AuNi4Yb (F-43m, No. 216) | r²SCAN | unscreened plasma energy of free electrons: 3.13 eV | lowest plasmon: 9.73 eV | plasmonic quality −ε1/ε2 at 633 nm: 0.43 | sunlight absorbed by an opaque piece: 36 % | daylight through a 10 nm film: 22 % | mean interband ε2 from 800 to 2500 nm: 47